Calculated properties

When ZrUC$_{2}$ in R$\bar{3}$m, No. 166 is calculated with DFT-r2SCAN, the ΔH$_{f}$ is -0.63 eV per atom.